Relaxed structures from a DFT study of an O vacancy near the interface of amorphous Al2O3 on ZnO(11-20)

They can include metastable forms and reference structures, such as a clean host or a free molecule. Learned potentials proposed many of the starting structures, and made any amorphous part.

A periodic cell (Al100O277Zn128, charge +2), relaxed in HSE06:
505
Lattice="11.2082 10.4233 0 -11.2082 10.4233 0 0 0 24.4161" pbc="T T T"
Zn -3.752 13.226 0.238
Zn 7.533 13.149 0.273
O -7.252 7.181 0.509
O 3.865 7.179 0.509
O -1.623 1.59 0.575
Zn 3.779 5.144 0.636
Zn 7.691 7.44 0.58
O -3.669 10.078 0.573
Zn 10.007 10.128 0.587
Zn -1.674 10.226 0.57
O -1.451 12.165 0.582
Zn 3.847 15.61 0.599
O 1.892 15.038 0.731
O -3.644 15.189 0.68
Zn 1.817 2.615 0.774
O -3.682 4.592 0.756
O 1.818 4.637 0.754
O -1.777 7.298 0.816
Zn 1.883 7.939 0.829
Zn -3.609 7.962 0.807
O -9.25 9.817 0.828
O 1.993 9.828 0.8
O -7.457 12.532 0.833
O 3.791 12.495 0.822
Zn 1.862 13.055 0.798
O -1.6 17.661 0.835
Zn 2.006 18.332 0.764
Zn -1.927 5.266 0.905
Zn -7.495 10.51 0.903
Zn 3.725 10.508 0.915
Zn -1.799 15.597 0.907
Zn -0.894 2.498 2.238
O 6.687 7.21 2.222
Zn 4.82 7.778 2.249
O 6.722 12.426 2.161
O -4.485 12.578 2.159
O -0.848 4.496 2.344
O 4.713 4.668 2.288
Zn -4.587 5.251 2.283
Zn -6.386 7.852 2.261
O -6.35 9.845 2.32
O -0.841 9.78 2.325
O 4.845 9.777 2.309
Zn -4.491 10.601 2.276
Zn -0.836 12.921 2.277
O 4.726 15.071 2.276
Zn -4.584 15.596 2.289
O 1.009 1.969 2.389
O -4.536 7.235 2.353
Zn -0.784 7.826 2.424
O 10.439 9.735 2.397
Zn -10.105 10.407 2.439
Zn 1.013 10.408 2.354
O 1.072 12.388 2.393
Zn -6.355 13.111 2.388
Zn 4.872 13.127 2.38
O -0.766 14.923 2.378
O 1.173 17.595 2.436
Zn 0.981 5.208 2.488
O 1.069 7.167 2.45
Zn 1.073 15.645 2.454
Zn -0.686 18.188 2.468
Zn 6.551 10.59 2.592
O -1.751 1.943 3.912
O -3.645 4.588 3.92
O -7.274 7.215 3.909
O 3.904 7.211 3.888
Zn 7.621 7.748 3.898
O 7.62 9.748 3.904
O -3.614 9.827 3.876
O -7.31 12.41 3.945
O -1.731 12.39 3.933
O 3.929 12.373 3.925
Zn -3.59 13.047 3.863
Zn 7.618 13.06 3.86
O -3.618 15.029 3.917
Zn 2.014 2.579 3.986
O 2.003 4.559 4.003
Zn -1.769 5.171 3.99
Zn 3.852 5.227 3.973
O -1.744 7.153 3.995
Zn -3.602 7.839 3.974
Zn 2.025 7.817 4.035
O -9.148 9.8 4.032
O 2.002 9.789 3.974
Zn -7.28 10.422 3.977
Zn -1.738 10.409 3.962
Zn 3.85 10.395 3.985
Zn 9.487 10.397 3.986
Zn 2.043 12.999 3.999
O 2.038 14.975 4.004
Zn -1.731 15.57 4.003
Zn 3.882 15.664 3.961
O -1.721 17.555 3.996
Zn 2.069 18.249 4.048
Zn -0.788 2.56 5.541
O 6.706 7.171 5.545
O 4.842 9.763 5.542
O -4.494 12.398 5.506
O 6.713 12.354 5.485
O 1.083 1.947 5.592
O -0.794 4.539 5.573
O 4.812 4.579 5.558
Zn -4.523 5.202 5.565
Zn 1.07 5.174 5.641
O -4.5 7.178 5.594
O 1.093 7.154 5.628
Zn -6.362 7.805 5.571
Zn -0.784 7.776 5.604
Zn 4.836 7.781 5.555
O 10.427 9.749 5.582
O -6.354 9.78 5.57
O -0.794 9.759 5.569
Zn -10.123 10.391 5.633
Zn -4.49 10.414 5.553
Zn 1.071 10.388 5.609
Zn 6.713 10.375 5.595
O 1.105 12.366 5.599
Zn -6.364 13.018 5.574
Zn -0.771 12.979 5.563
Zn 4.849 13.005 5.567
O -0.771 14.958 5.594
O 4.82 14.984 5.552
Zn -4.519 15.609 5.564
Zn 1.094 15.593 5.631
O 1.105 17.575 5.625
Zn -0.771 18.189 5.613
O -3.571 4.522 7.142
Zn -3.547 12.974 7.149
Zn 7.649 12.967 7.133
O -3.57 14.956 7.149
O -1.693 1.91 7.165
Zn 2.043 2.561 7.205
O 2.029 4.54 7.228
Zn -1.702 5.145 7.229
Zn 3.894 5.17 7.211
O -7.29 7.149 7.182
O -1.695 7.127 7.219
O 3.914 7.151 7.173
Zn 7.646 7.745 7.199
Zn -3.558 7.775 7.223
O -9.166 9.745 7.213
O 2.035 9.748 7.196
O 7.654 9.725 7.163
O -3.558 9.752 7.152
Zn -7.301 10.385 7.188
Zn -1.691 10.363 7.236
Zn 3.902 10.375 7.179
Zn 9.519 10.353 7.241
O -1.679 12.344 7.191
O -7.292 12.369 7.176
O 3.921 12.355 7.165
Zn 2.048 12.978 7.227
O 2.039 14.957 7.227
Zn -1.693 15.559 7.239
Zn 3.9 15.592 7.197
O -1.696 17.541 7.215
Zn 2.04 7.769 7.25
Zn 2.046 18.188 7.253
O 1.132 1.92 8.828
Zn -0.749 2.512 8.789
O -0.756 4.491 8.827
O 4.835 4.537 8.819
Zn -4.495 5.151 8.763
O 6.729 7.123 8.841
Zn -0.739 7.743 8.826
Zn -6.345 7.767 8.806
Zn 4.859 7.758 8.803
O -6.347 9.742 8.775
O -0.752 9.721 8.846
O 4.857 9.734 8.764
Zn -4.472 10.349 8.801
Zn 6.732 10.336 8.807
Zn -10.105 10.36 8.836
Zn 1.108 10.366 8.834
O -4.456 12.334 8.78
O 6.743 12.319 8.76
Zn -0.733 12.933 8.82
Zn -6.318 12.979 8.783
Zn 4.883 12.972 8.778
O -0.754 14.913 8.841
O 4.845 14.952 8.802
Zn -4.499 15.567 8.774
Zn -0.74 18.152 8.825
O -0.753 20.131 8.847
Zn 1.108 5.134 8.876
O -4.475 7.129 8.855
O 1.132 7.117 8.876
O 1.15 12.348 8.862
Zn 1.112 15.544 8.873
O 1.132 17.531 8.874
O -3.542 4.482 10.322
O -3.552 14.908 10.339
O -1.652 1.81 10.399
Zn 2.115 2.554 10.411
O -7.244 7.111 10.428
O -1.648 7.067 10.428
O 3.96 7.116 10.426
O -9.155 9.7 10.4
O -3.517 9.681 10.369
O 2.054 9.709 10.402
O 7.686 9.662 10.369
Zn -7.304 10.374 10.377
Zn 3.907 10.368 10.374
O -1.626 12.254 10.446
O -7.226 12.363 10.4
O 3.994 12.354 10.401
Zn -3.488 12.928 10.384
Zn 7.703 12.926 10.363
Zn 3.921 15.553 10.436
O -1.654 17.481 10.425
O 2.04 4.537 10.495
Zn -1.669 5.074 10.489
Zn 3.918 5.136 10.466
Zn -3.513 7.716 10.472
Zn 2.093 7.745 10.474
Zn 7.687 7.695 10.469
Zn 9.559 10.237 10.544
Zn 2.122 12.961 10.482
O 2.048 14.953 10.489
Zn -1.674 15.488 10.501
Zn 2.096 18.156 10.469
Zn -1.641 10.257 10.551
O -6.29 9.729 11.929
O 4.926 9.729 11.928
O 1.25 1.78 12.041
Zn -0.638 2.362 11.967
Zn -4.396 5.085 12.006
O 6.806 12.253 12.042
Zn -0.577 12.795 12.017
Zn -4.411 15.502 12.028
O -0.678 4.333 12.068
Zn -0.742 7.621 12.087
Zn -6.323 7.738 12.066
Zn 4.879 7.735 12.07
Zn -10.02 10.208 12.13
Zn -4.401 10.227 12.078
Zn 1.21 10.242 12.146
Zn 6.815 10.22 12.073
O 1.307 12.218 12.136
O -4.417 12.261 12.053
Zn -6.318 12.937 12.077
Zn 4.897 12.913 12.079
O -0.679 14.772 12.081
O 4.909 14.939 12.082
O -6.316 14.951 12.122
Zn -0.745 18.023 12.085
Zn 1.153 5.109 12.239
O -4.463 7.071 12.243
O 6.739 7.068 12.246
O 1.221 7.162 12.241
O -0.676 9.608 12.197
Zn 1.16 15.517 12.223
O 1.226 17.582 12.241
O -0.692 20.01 12.197
O -3.185 4.123 13.116
O -3.185 14.547 13.132
O -1.976 6.501 13.206
O -3.121 9.27 13.177
O 8.075 9.261 13.197
O -8.555 9.42 13.224
O 2.662 9.413 13.221
O -1.984 16.929 13.207
O -7.521 12.025 13.339
O 2.479 4.151 13.374
O 3.754 6.789 13.399
O 9.325 11.947 13.409
O -1.897 11.954 13.431
O 3.727 12.024 13.377
Al -3.441 12.869 13.435
Al 7.78 12.868 13.427
O 2.48 14.599 13.373
O 3.761 17.209 13.404
Al 2.123 2.396 13.527
Al -7.064 10.328 13.506
Al 4.153 10.318 13.507
Al -1.537 4.815 13.63
Al -3.33 7.571 13.58
Al 7.864 7.561 13.589
Al 2.291 7.759 13.59
Al -1.541 15.248 13.646
Al 4.011 15.452 13.585
Al 2.298 18.182 13.586
Al 3.988 5.037 13.654
Al 2.182 12.837 13.725
Al 9.603 9.938 13.898
Al -1.598 9.955 13.886
O 0.229 5.522 14.336
O 0.652 2.827 14.386
O 0.579 13.309 14.353
O 0.219 15.971 14.351
O -5.674 10.013 14.452
O 5.53 9.98 14.467
O -0.093 0.256 14.598
O -0.101 10.705 14.613
Al -0.778 1.942 14.837
O -1.239 8.351 14.786
O -4.379 12.424 14.843
Al -0.804 12.389 14.847
O 6.798 12.427 14.809
O 4.917 14.634 14.84
O -1.251 18.763 14.823
O -6.29 14.609 14.87
O -1.669 3.67 15.033
Al -0.068 7.05 15.134
O 1.36 8.108 15.096
O -1.681 14.146 15.081
Al -0.046 17.498 15.149
O 1.378 18.546 15.097
Al 1.304 4.314 15.333
O 7.544 7.34 15.348
O -3.67 7.384 15.334
Al 1.281 14.77 15.299
Al -4.416 10.691 15.387
Al 6.798 10.693 15.365
O -2.655 10.336 15.538
O 8.562 10.378 15.519
O 2.799 5.563 15.634
Al 0.98 9.849 15.71
Al -10.195 9.871 15.709
O 2.739 15.974 15.689
O -8.776 10.809 15.8
O 2.436 10.75 15.777
O 2.519 13.407 15.766
Al 6.156 13.665 15.924
Al -5.047 13.643 15.956
O 2.452 3.077 16.07
O -4.345 4.888 16.224
Al -2.211 7.914 16.247
Al 3.78 14.584 16.24
Al 3.809 4.151 16.301
O -6.226 7.722 16.321
O 4.985 7.696 16.334
O -4.372 15.299 16.279
Al -2.204 18.261 16.27
Al -4.876 6.568 16.407
Al 6.342 6.557 16.443
O -1.066 1.832 16.601
O -0.941 6.705 16.62
O -1.089 12.27 16.603
O -0.894 17.092 16.636
Al -1.271 3.585 16.751
O 0.285 4.423 16.825
Al 3.16 11.951 16.849
Al -1.253 14.025 16.786
Al 3.413 6.743 16.947
Al -8.062 11.982 16.918
O -6.516 13.084 16.919
O 4.653 13.132 16.94
O 0.362 14.789 16.885
O 6.332 10.514 17.045
Al 3.451 17.175 16.962
O -4.868 10.506 17.071
Al 9.462 10.63 17.076
Al -1.767 10.66 17.088
O -0.156 9.75 17.193
O -0.12 20.168 17.193
O 7.281 13.201 17.317
O -3.929 13.205 17.378
O 4.487 5.382 17.522
O 4.528 15.795 17.458
Al 4.992 9.128 17.56
Al -6.192 9.152 17.617
O 1.69 6.76 17.689
O -2.472 8.804 17.737
O 8.715 8.786 17.703
O 1.739 17.241 17.718
Al -3.8 4.611 17.89
Al 0.123 5.897 17.947
O -7.253 10.528 17.897
O 3.968 10.534 17.894
Al -3.803 15.011 17.934
O -4.027 6.588 18.002
Al 0.196 16.34 17.966
O -4.015 16.999 18.048
O -2.04 4.424 18.136
Al -4.215 11.713 18.227
Al 7.027 11.711 18.174
O -2.026 14.884 18.154
O 3.766 7.948 18.343
O -7.337 7.916 18.383
O 2.1 12.032 18.396
O -9.033 12.069 18.55
O -2.554 11.204 18.617
O 8.669 11.171 18.604
Al -0.224 9.033 18.836
Al -0.092 19.473 18.831
Al -3.641 8.086 18.87
Al 7.587 8.093 18.887
O 2.758 14.579 18.859
Al 4.493 14.89 18.993
O 2.823 4.189 19.081
Al 4.515 4.629 19.132
O -0.557 7.296 19.121
Al 2.255 7.644 19.093
O 6.093 9.047 19.062
O -5.071 9.113 19.139
Al 2.734 10.546 19.121
Al 1.298 13.488 19.081
O -0.497 17.751 19.102
Al 2.362 18.09 19.128
Al 1.336 3.09 19.216
Al -8.37 10.577 19.218
O 6.255 14.607 19.205
O 1.534 9.241 19.266
O -9.573 9.257 19.301
O -4.965 14.628 19.274
O 0.34 4.732 19.354
O -0.369 12.847 19.366
O 0.376 15.203 19.415
O -0.326 2.369 19.455
Al -1.258 3.925 19.721
Al -1.254 14.414 19.742
O 6.236 11.905 19.84
O -4.92 11.925 19.935
Al -1.557 11.73 20.07
Al 9.664 11.669 20.083
O 10.387 9.936 20.179
O -0.878 9.979 20.201
Al 5.576 10.269 20.235
O -2.59 2.753 20.308
O -2.575 13.252 20.341
Al -5.482 10.271 20.431
O 2.098 6.669 20.478
O -3.091 7.704 20.497
Al -4.251 13.587 20.534
Al 6.947 13.552 20.459
O 2.208 17.073 20.472
Al -1.458 6.919 20.613
O 8.196 7.807 20.551
O 3.807 10.314 20.6
Al 2.335 15.231 20.627
Al -1.365 17.404 20.598
O -7.278 10.309 20.668
O 4.198 15.128 20.749
Al 2.392 4.865 20.772
O 4.263 5.021 20.882
O -1.766 5.195 20.894
O 1.767 13.465 20.851
O -1.763 15.707 20.908
O 1.736 3.138 21.003
O 6.441 9.651 21.639
O -4.348 4.328 21.796
O -0.265 7.581 21.763
O -4.574 9.66 21.824
O -4.318 14.86 21.833
O -0.157 18.013 21.763
Al -0.4 10 21.948
Al -0.302 20.344 21.916
O -1.145 1.107 21.982
O -9.817 10.588 21.997
O 1.321 10.628 22.032
O -1.094 11.666 21.972
O -5.76 6.824 22.145
Al 1.478 7.123 22.099
Al -4.127 7.775 22.098
Al 5.279 15.491 22.068
Al 1.647 17.498 22.126
Al 1.636 1.957 22.234
Al 5.361 5.193 22.232
Al 7.244 7.993 22.182
Al 1.627 12.422 22.188
Al -8.058 10.115 22.318
Al 3.058 10.135 22.261
O 1.879 15.681 22.333
O 1.858 5.36 22.44
Al -2.582 4.909 22.48
O -8.262 8.279 22.526
O 2.796 8.31 22.465
Al -2.573 15.392 22.502
O 5.593 6.992 22.554
O -7.912 12.004 22.72
O 3.287 11.97 22.718
O -2.779 6.749 22.782
O -2.794 17.213 22.909
O -2.426 3.29 23.166
O -2.443 13.769 23.177
Al 6.195 10.258 23.275
Al -1.132 2.194 23.373
Al -6.627 7.929 23.394
Al 4.273 7.903 23.366
O -1.105 9.239 23.396
Al -1.094 12.734 23.379
O -0.923 19.6 23.428
Al -1.062 7.377 23.519
O 4.501 9.701 23.517
O 0.681 13.264 23.476
O -6.561 14.618 23.534
O 4.623 14.587 23.48
O -0.866 15.741 23.543
O 0.626 2.606 23.553
O -0.917 5.321 23.587
O -6.699 9.823 23.573
Al -4.857 10.179 23.581
O -5.1 12.026 23.62
O 6.099 11.974 23.627
Al -0.877 17.733 23.551
Al -6.671 12.831 23.666
Al 4.525 12.835 23.652
Al 0.885 15.442 23.721
Al 0.824 5.213 23.817
O -4.827 8.263 23.78
O 0.807 7.065 23.916
O 7.182 8.942 23.863
O 0.942 17.37 23.892
